Computed values

| crystal | space group | method | formation energy from the elements [eV per atom] |
|---|---|---|---|
| LISe | R-3m | r²SCAN | -0.99 |